Calculated properties

[QSGW with the vertex] K₂MgTe₂ (Ibam): band gap by QSGW with the vertex = 4.34 eV, least direct gap by QSGW with the vertex = 4.44 eV